Computed values

We ran DFT (r2SCAN) on the (001) surface of tetragonal Ba₂CoN₂ in #139 (12.7 Å film) and found that its computed band gap is 0.00 eV.